formula & symmetry & system & theory & remark & result \\
\hline
the reaction PH* → H* + P* on Al/Co-terminated CoAl(110) & - & - & rev-vdW-DF2 & the saddle is mainly another motion than the bond's breaking & breaking P-H bond distance at the TS 1.46 Å; ν‡ (magnitude of the imaginary frequency, fixed slab) 527 cm-1; total net Bader charge of the adsorbed species in the TS geometry -0.60 e; E_ZPE(TS) − E_ZPE(IS) -0.04 eV \\
hydroxylated monoclinic HfO2(-111), with 2.3 terminal OH and 2.3 bridging OH per nm² & - & F atom (bonded to S, and to Hf of the surface) of intact adsorbed SF6, coverage 0.76 per nm² & PBEsol ΔSCF on r²SCAN+rVV10 geometries & not checked against measurements; less sure, as electrons probably drifted into a level that the hole pulls down & F 1s core-electron binding energy shift (ΔCEBE) relative to F bound to S in an isolated SF₆ molecule -1.15 eV \\
alpha-cristobalite SiO₂(101) initially bearing 4.9 × 10¹⁴ F/cm², with one O replaced by 2 F at each of 2.5 × 10¹⁴ sites/cm² & - & 1.63 nm² supercell & HSE06//r²SCAN+rVV10 & - & valence band maximum of the slab's upper half relative to vacuum -10.60 eV; local LUMO energy in the slab's upper half (vacuum level as zero) -2.12 eV \\
amorphous Al2O3 with 7.2 OH per nm² & - & full inhibitor layer of methanethiol (bound by MeSH + OH* → CH3S* + H2O), 1.11 nm² cell, 4.5 molecules per nm² & r²SCAN+rVV10 & one patch of a glass that a learned potential made; the full layer is unfavourable at 200 °C and 100 Pa; the slab has a lower form & HOMO level of the slab relative to vacuum -5.34 eV; LUMO energy of the slab relative to the vacuum level -2.37 eV \\
elementary step CH₃C(CH)NC(CH₃)NC(CH₂)CH₂* + * → CH₃C(C)NC(CH₃)NC(CH₂)CH₂* + H* on Cu(111) & - & - & harmonic transition-state theory on optB88-vdW//rev-vdW-DF2 & the same calculation in rev-vdW-DF2 missed its lab check on barriers & log10(k_f/s⁻¹) at 200 °C -4.4; log10(k_f/s⁻¹) at 300 °C -1.4; log10(k_f/s⁻¹) at 400 °C 0.8; log10 of the reverse rate constant in s⁻¹ at 300 °C, per site at unit coverages 7.1 \\
gas-phase ion-pair formation e⁻ + Re(O)Me → ReMe⁺ + O⁻ + e⁻ & - & - & ωB97M-V//ωB97X-D3(BJ) & not checked against measurements; includes a large, rough spin-orbit shift & E_th (thermochemical, 0 K) 12.14 eV \\
180° DW on (213̄0) in wurtzite-type LiI & - & kinked IDB*, kink spacing 2½ cells, migrating by kink motion, +3% biaxial strain perpendicular to the polar axis & r²SCAN+rVV10 & - & avg. Li bond length, mid-domain 2.785 Å; mean Li bond length at the domain wall 2.788 Å; ⟨d(Li)⟩, saddle point of wall motion 2.784 Å \\
a-Ga-Zn-O (cation ratio Ga:Zn = 1:1) & - & Ga atom (bonded to 4 O; 3.00 Å from the defect) at an O vacancy holding two H (charge +2; as one H on metal and a hydroxyl; the missing O was bonded to 2 Ga and 2 Zn; nearest metals Ga at 1.8 Å, Zn at 2.6 Å, Zn at 2.9 Å, Ga at 3.0 Å and Zn at 3.1 Å) & LAK on r²SCAN geometries & such values missed their lab check; a learned potential made the glass & nuclear quadrupole coupling constant C_Q of ⁷¹Ga -25.4 MHz \\
gas-phase reaction Sc(MeCp)3 → Sc(cyclo[C(CH2)CHCHCHCH])(MeCp) + cyclo[C(CH3)CHCH2CHCH] & - & - & PBE0-D3(BJ) & a bond opens before this saddle, over an unknown barrier & magnitude of the imaginary vibrational wavenumber at the saddle point 1141 cm-1; breaking C-H bond distance at the TS 1.616 Å; breaking Sc-C bond distance at the TS 2.623 Å; C···H distance in the TS geometry (bond making) 1.371 Å \\
HNMe2 adsorbed on bare TiN(111), ending in Ti & - & coverage 1.08 per nm², reacted: split into C2H4N (on Ti) and 3 × H (on Ti), 2 C-H and 1 N-H bonds opened & rev-vdW-DF2 & the same calculation in r2SCAN+rVV10 missed its lab check; other products may be lower & E_ads for reactive adsorption from the gas phase (negative if exothermic) -5.32 eV \\
c-Si & - & S–O complex (S_Si–Oᵢ), charge +1, C1 symmetry, atom: the defect's S, with 3 Si and 1 O as neighbours & r2SCAN & - & Einstein frequency along the stiffest axis (all other atoms fixed) 333 cm-1; single-atom vibrational frequency along the axis of intermediate stiffness with all other atoms frozen 263 cm-1; ν̃_E (softest axis, all other atoms fixed) 179 cm-1 \\
a-In-Ga-O (cation ratio In:Ga = 1:1) & - & O atom (of a hydroxyl; neighbours Ga at 1.90 Å (which has 4 O), In at 2.28 Å (6 O), In at 2.56 Å (7 O); H at 0.979 Å; 0.98 Å from the defect) at interstitial H (charge +1; as a hydroxyl; nearest metals Ga at 2.4 Å, In at 2.7 Å, Ga at 3.0 Å, Ga at 3.0 Å and In at 3.1 Å) & r²SCAN with a full core hole & such values missed their lab check; a learned potential made the glass & O K-edge absorption onset shift relative to the same atom without the defect 1.75 eV; shift of the intensity-weighted mean energy of the O K-edge absorption vs. the same atom with the defect absent 1.25 eV \\
near-interface H interstitial in the m-HfO₂(001)/a-SiO₂ stack & - & d = 0.9 Å from interface 1 into a-SiO₂, bonding: 1 O (q = +1), 1 Si (q = -1) & HSE06 & one site in one model & net spin magnetic moment in charge state +1 0.00 μB; minimum bond length at the H atom (H–O bond), charge state +1 0.961 Å; IAO charge of the H atom, charge state +1 0.40 e \\
Ge(001)-(2×1), bare except at the reaction site & - & reaction BH2* → BH* + H* (decomposition of an adsorbed fragment; the group's H moves to a surface Ge atom that is three or more bonds from its site, and its B atom bonds to a surface Ge atom that is two bonds from its site) at the two atoms of one dimer (Ge-BH2 and Ge-H), 2.56 nm² supercell & transition-state theory on rev-vdW-DF2//r²SCAN+rVV10 & r2SCAN+rVV10 missed its lab check on barriers; a state with two lone dangling bonds may have a lower, spin-polarized form; the surface rearranged as it relaxed & decadic logarithm of the kinetic constant for passing over the barrier, k in s⁻¹, at 300 °C -2.0; decadic logarithm of the kinetic constant for passing over the barrier, k in s⁻¹, at 400 °C 0.3; decadic logarithm of the kinetic constant for passing over the barrier, k in s⁻¹, at 500 °C 2.0 \\
the reaction Ru(acac)3* + H* → Ru(acac)2* + Hacac* on Ru(0001) & - & Hacac: acetylacetone (enol), acac: acetylacetonate & optB88-vdW//rev-vdW-DF2 & the same calculation in rev-vdW-DF2 missed its lab check; an adsorbed state has a lower form, perhaps behind a barrier; only an estimate, as no saddle converged & activation energy relative to the separately adsorbed reactants 0.93 eV \\
bixbyite In₂O₃ & Ia3̄ & C–vacancy complex (C_O–Va_O), charge +1, spin 1/2, about C1 symmetry, nucleus: O with 4 In at 2.15 to 2.30 Å, 2.95 Å from the atom with the most spin & HSE06 & this charge is never the stable one & ¹⁷O principal hyperfine coupling constant (smallest in magnitude) -16.5 MHz; intermediate-magnitude principal value of the ¹⁷O hyperfine tensor -17.5 MHz; ¹⁷O HFC principal value A_ii (greatest in magnitude) -42.5 MHz; core-polarization contribution to the ¹⁷O isotropic hyperfine coupling constant 6.50 MHz \\
NaS₂Sn & R3̄m & after r2SCAN structural relaxation & r²SCAN + spin-orbit coupling + Boltzmann transport with a constant mean free path & the same calculation in r2SCAN missed its lab check; the lattice has imaginary phonons at 295 K in one or more functionals; so anisotropic that a polycrystal's value can lie far from the mean & single-band carrier concentration at 295 K from the absolute value of the mean R_H 6.30 ×10²² cm⁻³; Hall mobility per nm of mean free path at 295 K 0.481 cm²/(V s) \\
amorphous In-Ga-Zn oxide (In:Ga:Zn = 3:1:2) & - & Zn atom (bonded to 5 O; 3.45 Å from the defect) at interstitial H (charge -1; as H on metal; nearest metals In at 1.8 Å, Ga at 2.2 Å, Zn at 2.3 Å, In at 3.1 Å and In at 3.3 Å) & LAK on r²SCAN geometries & such values missed their lab check; a learned potential made the glass; usually not the lowest form at this charge & ⁶⁷Zn quadrupole coupling constant (C_Q) -19.8 MHz \\
electron-impact dissociative attachment of SnClBr gas forming SnBr and Cl⁻ & - & - & ωB97M-V//ωB97X-D3(BJ) & not checked against measurements & E_th (thermochemical, 0 K) 0.29 eV \\
tetragonal (P42/nmc) Hf0.5Zr0.5O2 with Sn on 37.5% of the cation sites & - & stress-free, one quasi-random Sn12Hf10Zr10O64 cell & r²SCAN+rVV10 & not checked against measurements; the tetragonal cell is distorted, and is tetragonal only on average; the cell is held, and may deform if free & orientationally averaged ε_∞ 4.67 \\
Zn-doped anatase TiO₂ with 1 Zn on the Ti sublattice and 2 H at interstitial sites per 8 f.u. & - & minimum-energy configuration among those examined, at zero applied stress & LDA & the same calculation in r2SCAN+rVV10 missed its lab check; these methods wrongly put other TiO2 phases below rutile & ΔE vs. rutile 2.5 meV per formula unit \\
the reaction SiFI2* → SiI2* + F* on Si-terminated C54-TiSi2(111) & - & - & r²SCAN+rVV10//rev-vdW-DF2 & not checked against measurements & reaction energy with each species adsorbed separately 0.30 eV \\
normal Si-Si linkage near the interface of Si-lattice-matched strained Si₀.₇₅Ge₀.₂₅(001) with SiO₂ & - & 1.6 Å into the Si0.75Ge0.25 from interface 1, total charge 0, reaction: Si-Si + HF → Si-F + H-Si & RPBE + transition-state theory with a kT/h prefactor & one path at one site in one model; not checked against measurements & lg(k_f/s⁻¹), ZPE-corrected, at 125 °C -9.8; lg(k_f/s⁻¹), ZPE-corrected, at 400 °C -0.3 \\
gaseous CHFBr2⁻ & - & doublet, in loosely held pieces, anion of: dibromofluoromethane & ωB97X-D3(BJ) & - & Hirshfeld atomic spin population of hydrogen 0.04; Hirshfeld atomic spin population of fluorine 0.12; lowest Hirshfeld spin population on a single Br atom 0.01; maximum Hirshfeld atomic spin population for Br 0.14 \\
S substituting for Ru at the Σ9 (221)[1-10] symmetric tilt grain boundary in CsCl-type RuAl & - & one solute atom per 0.80 nm² & RPBE & not checked against measurements; the solute relaxes over 1 Å off that site & ΔE_seg for the lowest-energy segregation site, bulk RuAl substitutional reference (negative = attractive) -1.67 eV \\
amorphous Si3N4 with 4.3 NH2 and 4.3 NH per nm² & - & (ethylcyclopentadienyl)(pyrrolyl)ruthenium adsorbed on a full inhibitor layer of acetylacetone (enol) (bound by Hacac + NH2* → C5H7O2* + NH3; 3.4 per nm²), less one molecule per cell,, 1.16 nm² cell, gas at 10 Pa & transition-state theory on HSE06-D3(BJ)//r²SCAN+rVV10 & not checked against measurements; one patch of a glass that a learned potential made; the slab has a lower form; with estimated vibrations & lg θ_eq for molecular adsorption at 250 °C, with no reactions considered -7.1 \\
GaInO₄Zn & P2/m & substitutional Li impurity at the Zn site (Li_Zn), ordered cation distribution, stable (not metastable) configuration for each charge state & HSE06 & the supercell may bias an open shell's anisotropy; not checked against measurements & (+1/0) charge transition level above the VBM at -1.5% hydrostatic volume change 0.178 eV; (+1/0) charge transition level above the VBM at +1.5% hydrostatic volume change 0.278 eV; Fermi level above E_V at which the stable charge state changes between +1 and 0, with -2% biaxial strain in the (001) plane 0.257 eV; Fermi level above E_V at which the stable charge state changes between +1 and 0, with +2% biaxial strain in the (001) plane 0.182 eV; (+1/0) charge transition level above the VBM at -1% strain under uniaxial stress along [100] 0.233 eV; (+1/0) charge transition level above the VBM at +1% strain under uniaxial stress along [100] 0.223 eV \\
4H-SiC (P63mc) doped with tin to 1.0×10²¹ cm⁻³ (2.08% of the silicon sites) & - & r2SCAN cell dimensions of the dopant-free crystal, periodic neutral dopants, h site 4-fold coordinated by C, local point group 3m, spin-orbit effects excluded & r2SCAN & not checked against measurements; another form is close in energy, and other methods may prefer it & rms electron–defect scattering matrix element of the dopant multiplied by supercell volume Ω, for q = 1.18 Å⁻¹ at 0.00 eV from the conduction band edge 17 eV Å³ \\
polar orthorhombic (Pca21) ZrO2 with Si on 6.25% of the cation sites and uncompensated vacancies on 1.56% of the O sites & - & stress-free, one quasi-random Zr30Si2O63 cell & LDA & not checked against measurements & tr(ε^S)/3 (static, relative) 24.9; orientationally averaged ε_∞ 5.74; static dielectric constant along the long a axis at fixed strain 20.0; b-axis static k value at fixed strain 26.8; static k value along the polar c axis at fixed strain 27.8 \\
the reaction Mo(CH3NCH2)(N(CH3)2)3* → Mo(N(CH3)2)3* + CH3NCH2* on Si-terminated tetragonal MoSi2(112) & - & - & rev-vdW-DF2 & this method puts whole depositions too far uphill & reaction energy with each species adsorbed separately -1.80 eV \\
atomic H adsorbed on Ir(111) precovered with 21.3 B per nm² & - & 1.03 nm² cell & rev-vdW-DF2 & this method missed its lab check on clean surfaces; the surface itself rearranges; the search may have missed a lower arrangement of the layer & E_f [reference species: H₂(g)] -1.00 eV; adsorption energy difference from the bare surface (positive if weaker) -0.50 eV \\
third transition state in the aqueous cleavage of the Si-O bond of SiF3-OH by water & - & 3 further explicit waters, in pure water, associative path; at this point: H transfer & ωB97M-V/SMD//B3LYP-D4 & - & Si-O Wiberg bond order (bond to the leaving group) 0.61; IAO-derived charge of the silicon center 2.02 e; IAO charge on the leaving O -0.79 e \\